First-principles data

an isolated pair of neutral Te and Hf atoms, lowest electronic state found, head-on collision, by centre-of-mass energy by scalar-relativistic PBE0 (remark: not checked against measurements) -> internuclear separation at closest approach for E = 300 eV 0.991 Å, internuclear separation at closest approach for E = 1000 eV 0.740 Å, internuclear separation at closest approach for E = 3000 eV 0.546 Å
aqueous conversion of [TiO(C2H3O2)2(H2O)2] (distorted pentagonal bipyramidal, singlet, ligand bound by 4 carboxyl O) to [Ti(C2H3O2)(C2H4O2)(OH)3] (octahedral, singlet, ligand bound by 3 carboxyl O, protonated at carboxyl O), balanced by liquid water; ligand, in any protonation state: acetate by PBE0-D3(BJ)/SMD//B3LYP-D4 with no outer waters (remark: not checked against measurements) -> ΔG⦵ at 25 °C -0.2 kJ/mol
defective monoclinic ZrO₂ (P21/c) containing non-charge-compensated O vacancies, 1.56% of O sites, Zr₃₂O₆₃ cell, energetically most favorable orientation of this phase when held to the polar phase's (001) plane at 0% equibiaxial strain by HSE06 on r2SCAN+rVV10 geometries (remark: not checked against measurements) -> theoretical band gap Eg (counting any defect levels) 2.2 eV
HfF₄ (100) surface, reaction Hf* + 4 F* + Hhfac(g) → Hf vacancy + HfF3(hfac)(g) + HF(g) at a top Hf atom (originally bonded to 6 F), simulation cell with a 1.52 nm² cross-section parallel to the surface by rev-vdW-DF2//r2SCAN+rVV10 (remark: r2SCAN+rVV10 missed its lab check on which materials etch) -> overall energy of reaction per atom etched 2.68 eV
Hf2Si [I4/mcm], Si vacancy by r2SCAN + transition-state theory with r2SCAN vibrations (remark: this method missed its lab check on diffusion in compounds) -> log10 Dd ∥ c (defect diffusivity in cm²/s, T = 300 °C) -16.2
monoclinic HfO2 [P21/c], N on O's site next to interstitial H, charge +1, spin 1/2, on the O site with 3 Hf at a mean 2.08 Å, about C1 symmetry, nucleus: N with 1 H at 1.03 Å and 3 Hf at 2.17 to 2.50 Å, part of the defect and with the most spin by r2SCAN on HSE06 geometries (remark: this charge is never the stable one) -> spin density integrated over the atom's Voronoi cell 0.688 electrons
O dangling bond (backed by one Si) with added H near the interface of SiO2 on Si(001) (model 4), 3.1 Å from interface 2 on the amorphous SiO₂ side by HSE06 (remark: one site in one model; a lower structure may be missing; this method missed its lab check) -> energy required to remove H as a free atom with EF at the top of the Si valence band 4.55 eV, energy gained on binding a free hydrogen atom when the Fermi level lies at silicon mid-gap 3.98 eV, binding energy referenced to a single H atom in vacuum (n-type limit with EF at the Si CBM, positive for exothermic binding) 3.42 eV
B-Ta₂O₅, vanadium atom occupying a tantalum lattice site by HSE06 (remark: this method missed its lab check on levels) -> zero-phonon transition energy for electron capture by the q = 0 defect 2.44 eV, relaxation energy E_rel (electron capture, initial charge 0) 1.26 eV, average phonon energy for electron capture in charge state 0 89 meV, lower bound on the Huang–Rhys factor S for electron capture in charge state 0 14.1, classical nonradiative multiphonon (NMP) barrier for electron capture in charge state 0 0.28 eV, photoluminescence peak energy for radiative recombination of a conduction-band electron with the defect in charge state 0 1.18 eV
Ru(C6H6)(chd) adsorbed on Ru(10-11), chd: 1,3-cyclohexadiene by r2SCAN+rVV10//rev-vdW-DF2 (remark: the same calculation in rev-vdW-DF2 missed its lab check on binding energies) -> ΔG of adsorption at 200 °C and a pressure of 10 Pa, harmonic adsorbate model -0.97 eV, ΔG of adsorption at 300 °C and a pressure of 10 Pa, harmonic adsorbate model -0.68 eV, ΔG of adsorption at 400 °C and a pressure of 10 Pa, harmonic adsorbate model -0.40 eV
Au₄Ca₃ [R-3], relaxed using the r2SCAN functional by HSE06 -> ballistic-limit conductance per cross-sectional area, current crossing the (0001) plane 0.331 ×10¹⁵ S/m², ballistic-limit conductance per cross-sectional area, current crossing the (10-10) plane 0.308 ×10¹⁵ S/m², ballistic-limit conductance per cross-sectional area, current crossing the (11-20) plane 0.307 ×10¹⁵ S/m², ballistic-limit conductance per cross-sectional area, current crossing the (10-11) plane 0.331 ×10¹⁵ S/m²
lone manganese atom on a free-standing one-layer InSe membrane with one missing Se atom in the top face by RPBE on r2SCAN+rVV10 geometries (remark: not checked against measurements; a trap on the path costs more to leave; from below, a trap on the path costs more to leave; leaving the opening costs more) -> permeation barrier through the sheet from the upper side, relative to the adsorption site where the atom lands 0.71 eV, through-sheet diffusion barrier from below, starting at the landing site 0.13 eV
Ga-substituted SiGe (F-43m, Si-site dopant fraction 6.25%, dopant concentration 1.5×10²¹ cm⁻³), ordered alloy, periodically repeated neutral dopants, lattice constants fixed at the undoped r2SCAN values, no SOC by r2SCAN (remark: not checked against measurements) -> free-hole-to-acceptor ratio p/NA 1
interstitial-type O defect near the boundary of non-crystalline SiO₂ on non-crystalline InGaZnO₄, amorphous SiO₂ layer, 1.6 Å away from interface 2, bonded to 2 oxygen when the charge is +2 and to 2 silicon when it is -2 by HSE06 (remark: one site in one model; one charge is only metastable; its depth differs with its charge; this method missed its lab check; includes rebonding) -> ΔQ (+2/+1) 6.8 amu^½ Å
(110)-oriented SrTiO₃/CaTiO₃ perovskite superlattice, P42mc phase, stress-free 1/1 cation-layer sequence, a ≤ b along the pseudocubic axes by r2SCAN+rVV10 (remark: not checked against measurements; the cell is polar, so this may be a frozen ferroelectric's response; omits the quantum motion that keeps real SrTiO3 non-polar) -> ionic polarisation (point-charge model, formal valences) 25.2 μC/cm²
L10 AlTi by RPBE (remark: not checked against measurements) -> ballistic-limit conductance per cross-sectional area, current crossing the (001) plane 0.711 ×10¹⁵ S/m², ballistic-limit conductance per cross-sectional area, current crossing the (100) plane 0.837 ×10¹⁵ S/m², ballistic-limit conductance per cross-sectional area, current crossing the (110) plane 0.845 ×10¹⁵ S/m², ballistic-limit conductance per cross-sectional area, current crossing the (101) plane 0.837 ×10¹⁵ S/m², ballistic-limit conductance per cross-sectional area, current crossing the (111) plane 0.845 ×10¹⁵ S/m², average Sharvin conductance per unit area over all plane orientations 0.825 ×10¹⁵ S/m²
orthorhombic Cu₂GeSe₃ [Imm2], r²SCAN geometry, a < c < b setting by r2SCAN (remark: it has a gap, or nearly one, in some functional, so may be no metal) -> ballistic-limit conductance per cross-sectional area, current crossing the (001) plane 0.0521 ×10¹⁵ S/m², ballistic-limit conductance per cross-sectional area, current crossing the (100) plane 0.0909 ×10¹⁵ S/m², ballistic-limit conductance per cross-sectional area, current crossing the (010) plane 0.0314 ×10¹⁵ S/m², ballistic-limit conductance per cross-sectional area, current crossing the (110) plane 0.0873 ×10¹⁵ S/m², ballistic-limit conductance per cross-sectional area, current crossing the (101) plane 0.0813 ×10¹⁵ S/m², ballistic-limit conductance per cross-sectional area, current crossing the (011) plane 0.0497 ×10¹⁵ S/m²
bare Cu(111), band of the symmetric Hf-Cl stretch of Cl bonded to Hf (one mode per cell) at the reacting site after the step HfCl4 → HfCl3* + Cl*, 0.9 nm² cell by r2SCAN+rVV10 (remark: the product may have lower forms) -> mean bond distance of the stretching bonds 2.328 Å, longitudinal Cartesian force constant between the bonded atoms 13.5 eV/Å²
reaction CH₂CH(O)CHCH* + O* → CH₂CH(O)CHC* + OH* on the Ir(111) surface by harmonic transition-state theory on RPBE//rev-vdW-DF2 -> log10 of the forward rate constant in site⁻¹ s⁻¹ at 200 °C and unit coverages 1.6, log10 of the forward rate constant in site⁻¹ s⁻¹ at 300 °C and unit coverages 3.6, log10 of the forward rate constant in site⁻¹ s⁻¹ at 400 °C and unit coverages 5.1, 300 °C reverse rate constant per site at unit coverages, log10(k/s⁻¹) 2.2
Cl⁻ formation from gaseous HfFCl by electron-induced ion-pair dissociation, leaving HfF⁺ by B2GP-PLYP-D3(BJ)//ωB97X-D3(BJ) (remark: not checked against measurements) -> thermodynamic energy threshold E_thr at 0 K 8.70 eV
rupture of the Si–Cl bond in SiCl(OH)₂-Cl by hydrolysis in aqueous medium with HF as promoter, with 3 extra explicit water molecules and 1 M etchant, via an associative route by PBE0-D3(BJ)/SMD//B3LYP-D4 (remark: this method missed its lab check; the change with temperature is unreliable) -> base-10 logarithm of the per-bond Eyring rate in s⁻¹ at 80 °C and an etchant concentration of 1 mol L⁻¹ 3.8
indium zinc oxide (amorphous, 5 In per 1 Zn), O atom (of a hydroxyl; neighbours In at 2.19 Å (which has 5 O), In at 2.24 Å (6 O), In at 2.32 Å (3 O); H at 1.008 Å; 1.01 Å from the defect) at interstitial H (charge -1; as a hydroxyl; nearest metals In at 2.4 Å, In at 2.6 Å, In at 2.6 Å, In at 2.9 Å and In at 3.0 Å) by r2SCAN (remark: such values missed their lab check; a learned potential made the glass; it may ionize in a larger cell; metals trap two of the electrons, and in HSE06 such forms are almost never as stable as charge +1; includes a lasting rearrangement of the glass) -> NQCC C_Q for ¹⁷O 4.69 MHz, EFG asymmetry parameter η 0.74
amorphous In-Ga-Zn-O (In:Ga:Zn = 1:2:1), O atom (neighbours Zn at 1.91 Å (which has 4 O), Ga at 1.94 Å (4 O), Zn at 2.14 Å (5 O), In at 2.15 Å (6 O); 3.27 Å from the defect) at an O vacancy holding two H (charge +1; as H2; the missing O was bonded to 1 In, 1 Ga and 1 Zn; nearest metals Ga at 2.0 Å, Zn at 2.0 Å, In at 2.9 Å, Ga at 3.1 Å and Ga at 3.2 Å) by r2SCAN (remark: a learned potential made the glass; this form is never the stable one in HSE06) -> Ns↑ − Ns↓ in the atom's PAW sphere 0.003 electrons, on-site p spin magnetisation within the PAW radius 0.039 electrons
gallium zinc oxide (amorphous, 1 Ga per 5 Zn), Ga atom (neighbours O at 1.80, 1.83, 1.85 and 1.86 Å; nearest metal Zn at 2.76 Å), quenched, defect-free, sample ID 1 by LAK ΔSCF on r2SCAN geometries (remark: not checked against measurements; a learned potential made the glass) -> ΔBE(Ga 2p) relative to the Ga mean in the defect-free film -0.30 eV
gas-phase ion-pair formation e⁻ + SiMe3(SMe) → SiMe2(SMe)⁺ + CH3⁻ + e⁻ by PBE0-D3(BJ)//ωB97X-D3(BJ) (remark: not checked against measurements) -> thermodynamic energy threshold E_thr at 0 K 9.84 eV